Simulation summary

According to G0W0 from r²SCAN (with r²SCAN's spin-orbit coupling added), SbAsS3 [Pnma] has a smallest direct bandgap in single-shot GW (G₀W₀) with spin–orbit effects of 1.41 eV and a calculated minimum direct gap minus fundamental gap from G0W0 with spin-orbit coupling of 0.00 eV.

According to G0W0 from r²SCAN (with r²SCAN's spin-orbit coupling added), P4O7Se [P-1] has a smallest direct bandgap in single-shot GW (G₀W₀) with spin–orbit effects of 6.34 eV and a calculated minimum direct gap minus fundamental gap from G0W0 with spin-orbit coupling of 0.11 eV.

At the G0W0 from r²SCAN (with r²SCAN's spin-orbit coupling added) level, Hg2Cd2TeSe3 [C2] shows a smallest direct bandgap in single-shot GW (G₀W₀) with spin–orbit effects of 0.44 eV and a calculated minimum direct gap minus fundamental gap from G0W0 with spin-orbit coupling of 0.00 eV.

According to G0W0 from r²SCAN (with r²SCAN's spin-orbit coupling added), ScSeS [Pnma] has a smallest direct bandgap in single-shot GW (G₀W₀) with spin–orbit effects of 2.33 eV and a calculated minimum direct gap minus fundamental gap from G0W0 with spin-orbit coupling of 0.13 eV.